First-principles data

| Compound | Case | Functional | Mixing energy relative to isostructural BiSb3Te6 and BiSb3Se6 sheets [meV/atom] |
|---|---|---|---|
| BiSb3TeSe5 | 2D sheet | PBEsol | 18.72 |